First-principles data

SOBr⁺ formation from gas-phase SO₂Br (e⁻ + SO₂Br → SOBr⁺ + O + 2e⁻)
functional: r2SCAN-D4//ωB97X-D3(BJ)
remark: not checked against measurements
E_th (thermochemical, 0 K): 13.35 eV